| crystal | space group | method | theoretical bandgap [eV] |
|---|---|---|---|
| monoclinic TiZrN2O | C2/m, No. 12 | optB88-vdW | 0.64 |